Relaxed structures from a DFT study of interstitial O near the interface of amorphous Al2O3 on amorphous In3GaZn2O8

They can include metastable forms and reference structures, such as a clean host or a free molecule. Learned potentials proposed many of the starting structures, and made any amorphous part.

A periodic cell (Al104Ga20In60O317Zn40, charge +2), relaxed in HSE06:
541
Lattice="11 11 0 -11 11 0 0 0 26.1985" pbc="T T T"
O 7.54 9.469 0.243
O 0.309 10.072 0.222
O 0.324 21.054 0.197
O -3.464 9.466 0.265
In -2.742 3.519 0.382
In -2.775 14.486 0.456
O -5.457 7.186 0.617
O 5.525 7.193 0.614
In 2.582 3.749 0.664
In 2.593 14.767 0.67
Zn -4.117 11.205 0.822
Zn 6.919 11.232 0.774
Zn -7.418 11.345 0.769
Zn 3.586 11.348 0.757
O -1.763 5.173 1.016
Ga -5.252 5.304 1.041
O -1.733 16.127 1.03
Ga -5.253 16.315 1.047
In 3.453 7.466 1.087
O 1.304 7.715 1.131
In -1.623 9.102 1.112
O 5.996 14.201 1.138
In 3.478 18.478 1.095
O 1.326 18.712 1.13
In -1.612 20.088 1.067
O -4.995 14.168 1.159
O 3.88 5.216 1.417
In 0.097 6.009 1.407
O 3.879 16.234 1.425
In 0.114 17.012 1.412
Zn 0.073 2.389 1.609
Zn 0.057 13.43 1.629
O -1.801 2.244 1.685
O 3.264 9.681 1.733
O -7.719 9.678 1.752
O -1.809 13.243 1.78
Zn -9.658 9.706 1.943
Zn 1.331 9.719 1.946
O -7.678 13.026 1.934
O 3.298 13.037 1.916
O 1.059 3.953 2.264
O 1.071 14.977 2.287
O -1.541 7.484 2.411
O 5.86 11.127 2.412
O -1.491 18.47 2.38
O -5.133 11.113 2.478
O 8.886 10.485 2.578
O -10.106 11.772 2.575
O 0.861 11.819 2.612
Zn -2.538 5.722 2.715
O -2.127 10.484 2.663
O -4.438 16.668 2.744
Zn -2.494 16.706 2.725
O -4.48 5.671 2.764
In -5.629 13.118 2.812
In 5.36 13.126 2.761
O 3.933 7.267 3.133
O -7.044 7.287 3.153
Zn 4.134 5.166 3.411
Zn 4.178 16.186 3.424
Zn -2.111 2.709 3.51
In 4.289 9.452 3.544
Ga 10.349 11.075 3.508
Ga -8.62 12.503 3.486
Ga 2.358 12.555 3.487
O 0.585 6.485 3.588
O 0.258 9.435 3.618
In -6.687 9.465 3.57
Ga -0.647 11.101 3.553
Zn -2.076 13.667 3.63
O 0.617 17.505 3.622
O 0.282 20.433 3.644
O 7.175 12.961 3.928
O -1.554 4.491 4.002
O -3.821 12.938 3.985
O -1.512 15.478 4.039
Ga -0.783 7.713 4.113
In 7.27 10.71 4.117
Ga -0.751 18.738 4.088
O 6.16 8.938 4.169
In -3.686 10.703 4.239
O -6.24 14.519 4.22
O 4.729 14.489 4.183
In 0.661 4.418 4.294
Zn 2.333 7.091 4.271
O -4.835 8.96 4.267
O 3.529 11.348 4.276
O -7.407 11.355 4.324
In 0.689 15.454 4.325
Zn 2.37 18.114 4.304
In 6.454 6.91 4.543
O -0.939 1.49 4.593
In -4.543 6.922 4.595
O 2.676 5.259 4.815
O -0.955 12.425 4.753
O 2.703 16.276 4.846
O 1.793 2.555 4.878
O 1.786 13.585 4.919
O -2.439 7.136 5.016
O -2.434 18.14 4.956
O 2.984 8.696 5.2
O -8.008 8.701 5.257
Zn 1.22 9.478 5.322
Zn 1.231 20.477 5.398
O 8.836 10.198 5.556
In 6.319 13.883 5.593
O -4.139 4.986 5.663
O -2.161 10.149 5.74
In -4.623 13.853 5.663
O -4.094 15.964 5.682
O -0.11 8.074 5.87
O -0.141 19.105 5.885
In -2.033 4.966 6.033
Zn 4.311 11.526 6.027
O 6.327 11.501 5.952
In -2.005 16.003 6.043
In 3.173 3.824 6.136
Zn -6.573 11.461 6.087
O -4.527 11.525 6.124
O 5.232 6.973 6.249
In 3.143 14.89 6.225
O 0.112 4.816 6.265
O -5.789 6.948 6.293
O 0.138 15.838 6.334
Zn 1.191 1.573 6.526
In 9.169 12.069 6.453
Zn 1.178 12.588 6.538
O -6.438 13.358 6.614
O 4.531 13.399 6.628
O -2.885 2.941 6.745
In -1.808 11.967 6.68
O 1.25 10.641 6.81
O -2.785 13.919 6.795
In -2.111 19.438 6.759
In -2.087 8.36 6.895
O -9.781 10.643 6.888
Zn 0.395 6.537 7.02
In 3.914 8.281 7.072
Zn 0.404 17.592 7.058
In -7.059 8.259 7.153
Zn -5.104 5.467 7.306
Zn -5.139 16.464 7.26
O -0.378 1.981 7.507
O -1.644 6.358 7.625
O -6.593 10.267 7.647
O 4.306 10.348 7.634
O -1.647 17.482 7.584
O 2.14 2.841 7.722
O -0.295 12.82 7.727
O 1.838 7.712 7.813
O 2.149 13.843 7.797
O 7.178 8.796 7.882
O 1.803 18.758 7.893
O 4.186 4.704 8.009
In 6.444 10.8 7.952
O -3.777 8.756 8.064
Ga 0.947 9.398 8.095
In -4.451 10.777 8.144
O 4.187 15.72 8.086
Ga 0.968 20.471 8.249
O 8.361 11.566 8.363
O -0.743 8.967 8.642
In -7.012 13.514 8.676
In 4.049 13.565 8.708
O -2.551 11.628 8.763
In -3.249 13.815 8.846
In 7.8 13.77 8.844
O -0.789 20.191 8.839
O -4.159 4.808 8.915
O 5.951 12.695 8.944
O -4.164 15.834 8.89
O -5.055 12.734 8.966
In 0.381 3.023 9.076
In 0.4 14.096 9.116
O 4.349 8.056 9.153
Zn -2.44 16.75 9.156
Zn -2.348 5.59 9.255
O -6.605 8.003 9.275
O -1.51 15.025 9.639
O -1.548 3.833 9.702
Zn 2.25 7.486 9.746
In 6.509 8.171 9.719
O 1.855 9.693 9.714
In 3.966 10.124 9.845
Zn 2.276 18.496 9.846
In 4.733 5.249 9.95
O -9.151 9.633 9.87
In -7.012 10.09 9.865
In -4.39 8.18 9.965
O -7.7 12.039 9.955
In 4.871 16.262 10.02
In 9.352 11.07 10.104
O 6.047 10.175 10.188
O 3.218 12.179 10.193
O -0.085 1.337 10.346
Ga -0.869 8.126 10.29
O -4.907 10.198 10.27
O 1.761 3.849 10.37
O -2.468 7.19 10.425
O -2.527 18.295 10.384
Ga -0.831 19.083 10.386
Zn 1.451 11.377 10.472
O 1.763 14.744 10.502
O 0.532 7.028 10.686
Zn -9.431 11.46 10.674
O -0.011 12.509 10.743
O -6.48 14.329 10.687
O 4.68 14.309 10.695
O 0.505 17.877 10.654
In -1.865 11.465 10.825
Zn 6.039 12.6 10.933
O 8.018 12.648 10.851
O 3.163 6.328 11.002
O 5.938 6.577 10.963
Zn -5.16 12.812 10.961
O -3.164 13.148 10.969
O 3.212 17.281 11.084
O -4.964 6.508 11.169
O -1.162 9.563 11.502
Ga 3.083 13.779 11.501
O -1.129 20.558 11.539
Ga 2.899 2.924 11.577
In -2.091 14.741 11.664
In 1.339 5.399 11.848
In -1.732 2.926 11.856
In 1.447 16.325 11.906
O 3.746 9.482 11.984
O -7.267 9.554 12.023
Zn -3.082 6.379 12.166
In 4.475 7.411 12.241
Zn -3.341 17.843 12.187
In -6.502 7.505 12.275
O -8.887 12.419 12.301
O -0.138 3.982 12.441
O 1.976 12.246 12.535
O -3.001 4.515 12.607
O -0.28 14.789 12.554
O -4.76 8.584 12.681
O 5.347 12.164 12.658
O -5.638 12.272 12.719
O -3.301 15.959 12.677
O 6.235 8.406 12.781
Zn 5.546 10.256 12.782
Zn -5.474 10.378 12.759
Ga 0.179 12.949 12.779
O 2.86 4.24 12.852
O 2.819 14.951 12.892
O -1.353 11.979 12.994
O -0.946 1.407 13.323
Ga -1.106 9.025 13.295
Ga -1.061 20.093 13.341
O -2.309 7.623 13.505
Ga 0.873 1.472 13.618
In 2.484 9.249 13.604
O -2.28 18.725 13.569
In -8.527 9.444 13.66
O 0.616 19.421 13.743
O 0.584 8.437 13.826
O 2.49 11.919 13.818
O 0.76 16.693 13.87
O 0.787 5.727 13.991
O 3.454 7.421 13.997
O 3.407 18.514 13.969
Al -0.053 4.221 14.166
Ga 5.922 12.982 14.183
Ga -5.085 13.102 14.229
O 5.701 14.827 14.18
Al -3.467 4.174 14.272
O 1.524 11.015 14.342
O -5.35 14.937 14.298
Al -3.527 15.346 14.333
Zn 3.816 4.519 14.399
O -3.278 13.53 14.442
Al -0.045 15.237 14.445
Zn 3.882 15.365 14.357
O 7.717 13.375 14.452
O 0.559 13.561 14.519
In -3.909 8.509 14.579
O -9.616 10.974 14.557
In 7.115 8.494 14.684
O 6.332 10.427 14.672
O -4.631 10.472 14.656
O 0.944 2.906 14.766
O -1.544 9.956 14.855
O 9.447 9.992 14.895
O -1.696 15.608 14.941
Al 0.695 18.087 14.9
Al 0.669 7.094 14.997
O -1.566 4.464 15.059
In -1.911 12.071 15.098
In 9.175 12.104 15.242
O -3.738 5.663 15.342
O -3.782 16.793 15.429
O 3.055 9.349 15.655
O -7.936 9.364 15.719
Al -7.384 7.603 15.815
O -0.853 7.25 15.906
Al 3.624 7.607 15.88
O -5.399 7.654 15.919
O 5.248 12.545 15.905
O -5.748 12.588 15.931
O 4.037 16.728 15.859
O -0.807 18.255 15.887
O 4.017 5.777 15.963
Al -2.061 5.939 15.962
O 5.582 7.699 16.011
Al -2.074 17.001 15.995
O 3.015 14.453 16.137
O 1.912 17.858 16.114
O 1.891 6.88 16.208
Al 1.113 13.567 16.229
O 2.994 3.536 16.307
Al -1.265 8.969 16.323
Al -9.168 10.522 16.267
Al 1.896 10.482 16.323
Al -4.876 11.057 16.276
Al 6.151 11.054 16.295
O 0.663 15.35 16.294
Al -1.229 19.97 16.339
Al -5.253 5.834 16.373
Al 1.227 2.652 16.535
Al 5.721 5.875 16.458
Al 2.334 16.139 16.547
O -2.963 8.509 16.605
O -0.607 2.073 16.713
Al 2.347 5.197 16.729
O 8.077 8.465 16.672
O -0.726 13.09 16.656
O -3.198 11.431 16.758
O 7.818 11.408 16.795
O 1.95 12.145 16.816
O 0.316 9.716 16.886
O -8.943 12.141 16.886
Al 4.526 13.85 16.905
O 0.296 20.724 16.94
O 0.633 4.335 17.049
Al -6.481 13.866 16.97
O 5.716 15.163 17.203
O -5.315 15.202 17.258
Al -1.227 3.593 17.403
O -5.534 9.828 17.363
O 5.486 9.858 17.41
O -2.128 5.166 17.548
Al -4.494 8.266 17.47
Al 6.523 8.286 17.535
Al -1.463 14.455 17.459
O -2.168 16.101 17.527
O -7.187 7.716 17.831
O 8.034 13.895 17.829
O -4.402 6.399 17.94
O 3.804 7.779 17.878
O -3.109 13.862 17.925
O -4.41 17.413 18.022
Al -3.758 4.459 18.107
O 2.592 10.291 18.14
O -8.425 10.25 18.213
Al -3.823 15.485 18.176
Al -6.943 9.374 18.314
Al -3.151 12.177 18.349
Al 7.898 12.242 18.346
O 2.385 16.262 18.325
Al 4.079 9.422 18.366
O 4.155 13.047 18.412
O 2.517 5.329 18.474
O -6.808 13.029 18.464
Al 0.807 9.646 18.652
Al -8.476 12.134 18.715
Al 2.491 12.191 18.675
O 1.371 13.647 18.75
Al 0.825 20.625 18.672
O 1.414 2.589 18.793
Al 2.647 17.918 18.882
Al 2.675 6.985 18.975
Al 1.078 4.389 19.101
O 1.286 18.98 19.122
O -0.806 3.518 19.193
O 1.307 8.045 19.169
O -4.231 8.54 19.227
O -0.872 9.129 19.233
O -4.583 11.571 19.166
O 6.438 11.645 19.16
O -0.85 14.497 19.153
O 6.782 8.565 19.281
O -1.697 11.884 19.335
Al 1.136 15.367 19.263
O -0.864 20.108 19.272
O 9.314 11.901 19.358
Al -0.128 1.867 19.532
O 0.02 5.787 19.454
O 0.797 11.252 19.506
Al -0.142 12.862 19.508
O 0.02 16.729 19.463
O -10.226 11.22 19.552
Al -3.822 6.816 19.674
Al -3.822 17.838 19.74
O -3.529 4.778 19.86
Al -1.592 5.074 19.944
Al -0.366 7.47 19.905
Al 5.038 12.59 19.943
O -3.537 15.775 19.913
Al -0.357 18.446 19.896
O -2.107 6.846 20.012
Al -5.956 12.557 19.982
Al -1.608 16.051 19.962
O -2.095 17.82 20
O -6.521 9.366 20.116
O 4.488 9.409 20.142
Al -1.566 10.363 20.25
Al -4.673 9.99 20.283
Al 6.34 10.041 20.303
Al 9.457 10.374 20.256
O -7.689 11.902 20.406
O 3.311 11.931 20.366
O 3.378 17.745 20.485
O 3.407 6.809 20.564
O -5.116 6.414 20.848
O 1.814 4.334 20.908
O 5.902 6.427 20.92
O 1.849 15.309 20.948
O -3.071 10.217 21.049
O -5.121 13.852 20.984
O 5.868 13.882 20.951
O 7.942 10.252 21.06
Al -6.229 7.785 21.241
O 0.429 12.939 21.235
O 0.426 1.917 21.269
Al 4.789 7.808 21.318
Al 6.104 15.674 21.322
O -5.475 11.384 21.383
O 5.524 11.423 21.372
Al -4.911 15.659 21.363
O -8.951 9.827 21.544
O 2.052 9.863 21.532
Al -7.239 10.502 21.468
Al 3.758 10.545 21.466
Al -10.068 11.202 21.455
Al 0.93 11.224 21.453
O -1.197 4.675 21.625
O 0.112 7.476 21.618
O -1.194 15.643 21.631
O 0.116 18.435 21.609
Al 2.908 5.523 21.659
O -0.615 10.438 21.706
O 10.387 10.419 21.728
Al 2.928 16.538 21.679
O -4.89 8.812 21.929
O 6.123 8.852 21.96
Al 1.343 3.115 22.091
Al 1.333 14.096 22.135
O 4.321 4.592 22.236
O 4.336 15.611 22.231
Al -4.522 12.688 22.318
Al 6.47 12.731 22.29
Al 1.662 8.189 22.39
Al 1.653 19.166 22.386
Al 0.068 5.787 22.516
Al 0.058 16.774 22.532
O -7.422 8.222 22.554
O 3.577 8.295 22.592
Al -3.507 9.591 22.639
Al 7.522 9.616 22.649
O -2.866 13.314 22.703
O 8.131 13.326 22.681
O -3.852 4.883 22.826
O 1.836 6.336 22.797
O 1.828 17.31 22.81
O -3.861 15.867 22.86
Al -2.208 4.131 22.976
O -8.277 13.423 23.022
O 2.735 13.445 23.031
Al -2.214 15.128 23
O 0.602 4.07 23.327
O -7.065 10.905 23.285
O 3.945 10.947 23.277
O 0.576 15.054 23.35
O -2.076 8.92 23.444
Al -0.61 10.014 23.405
O -10.019 11.415 23.425
O 0.983 11.47 23.395
Al -0.588 21.01 23.422
O -4.027 11.093 23.541
Al -6.893 14.398 23.533
Al 4.118 14.429 23.533
O -2.067 19.917 23.459
O 6.993 11.114 23.551
O -5.453 13.38 23.702
O 5.555 13.411 23.684
O -1.255 16.901 23.748
O -1.229 5.916 23.754
O 0.697 19.807 23.849
O 0.698 8.85 23.855
Al -8.389 11.856 23.874
Al 2.613 11.876 23.876
O -6.045 6.432 24.115
O 4.961 6.462 24.097
Al -4.491 5.775 24.238
Al -6.899 7.906 24.197
Al 4.091 7.926 24.218
Al 8.511 12.522 24.241
Al -5.63 10.808 24.333
Al 5.375 10.825 24.326
Al -2.464 12.55 24.273
Al -4.499 16.775 24.261
Al -1.803 7.407 24.407
Al -1.808 18.398 24.409
O -1.198 11.331 24.544
O -1.68 3.372 24.591
O 9.794 11.33 24.55
O -1.696 14.366 24.62
O -3.496 7.136 24.826
O -5.65 9.1 24.79
O 5.336 9.124 24.808
O -3.497 18.135 24.843
Al 0.059 3.828 24.961
Al 0.038 14.822 24.992
Al 0.496 0.591 25.347
O 2.762 8.063 25.345
O -7.012 14.377 25.317
O 3.991 14.397 25.313
O 2.782 19.062 25.338
Al 0.489 11.592 25.356
O -8.684 11.602 25.547
O 2.304 11.597 25.542
O -4.418 4.632 25.586
Al 0.96 8.423 25.62
O 7.434 12.798 25.637
Al -5.339 13.566 25.607
Al 5.668 13.593 25.589
O -4.431 15.637 25.615
Al 0.98 19.406 25.612
O -3.561 12.781 25.66
O 0.424 2.306 25.843
O -0.796 7.802 25.789
Al -4.494 8.223 25.814
Al 6.494 8.231 25.814
O -5.836 11.744 25.833
O 5.158 11.773 25.816
O -0.778 18.77 25.782
O 0.399 13.3 25.869
O 1.007 4.917 25.977
O 1.01 15.912 25.982
